DFT results

compound & space group & method & result \\
\hline
Hg2Ba5Sb4O2 & C2/m & r²SCAN+rVV10 & mean Bader basin volume (Ba) 27.0 Å³; mean Bader basin volume (Hg) 27.4 Å³; mean Bader basin volume (Sb) 38.6 Å³; mean Bader basin volume (O) 18.0 Å³ \\
TaRhCa2O6 & P21/c & DFT-r2SCAN & mean Bader basin volume (Ca) 11.3 Å³; mean Bader basin volume (Rh) 11.7 Å³; mean Bader basin volume (Ta) 8.9 Å³; mean Bader basin volume (O) 12.3 Å³ \\
GaZn2NaCl6 & C2/c & r²SCAN+rVV10 & mean Bader basin volume (Na) 9.4 Å³; mean Bader basin volume (Zn) 12.8 Å³; mean Bader basin volume (Ga) 23.0 Å³; mean Bader basin volume (Cl) 33.0 Å³ \\
Mn5Se8 & P-3m1 & DFT-r2SCAN & mean Bader basin volume (Mn) 10.9 Å³; mean Bader basin volume (Se) 28.4 Å³ \\